Cr3W3Os2S8 (No. 1) / r2SCAN+rVV10 (remark: doubtful: it includes the strain energy of another functional's geometry) / energy of mixing from W3OsS4 and Cr3OsS4 in the P-1 structure 5.460 meV/atom